Within r²SCAN, tetragonal CoPt8 (I4/mmm, no. 139) is found to have a density of states within about 0.4 eV of the Fermi level of 0.989 states/eV per atom, a spin polarisation near the Fermi level of -13.40 % and a largest spin moment on one atom of 2.299 μB.

A neutral Fe vacancy in FePt3 (P63/mmc) (24-atom cell) was studied in vdW-DF2, where its density of states within about 0.4 eV of the Fermi level equals 1.088 states/eV per atom, its spin polarisation near the Fermi level equals -23.34 %, its net spin moment of the cell equals 20.69 μB and its largest spin moment on one atom equals 3.041 μB.

Within r2SCAN+D3(BJ)-ATM, a Br substitutional on S (site 1 of 4) in hexagonal WMo2SnS8 (P-6m2, no. 187) (1 in 24) is found to have a substitution energy of 1.78 eV.

A neutral S antisite on the Se site (site 2 of 2) in a sheet of Zr3S2Se4 (27-atom cell) was studied in r2SCAN+rVV10, where its electron affinity equals 5.18 eV.